Simulation summary

[r²SCAN+U] LuWO4 [P2/c, no. 13], (11-1) surface plane, top layer O, then 2 O: local magnetic moment of the topmost W atoms = 0.37 μB
[r²SCAN+rVV10] Ag2Te2O5 [Ima2, no. 46]: V/N = 14.7 Å^3/atom
[r2SCAN] Mo2C [P-31m], dilute Se solute (remark: it replaces C; with a chemical potential of -0.34 eV for the replaced atom): dissolution energy from the elemental solute = 3.14 eV
[r²SCAN+rVV10] Zn2Sn2SbP3 [C2], (001) surface, ending in half a plane of Sb over Zn, from the bulk band edges: ionization potential = 4.59 eV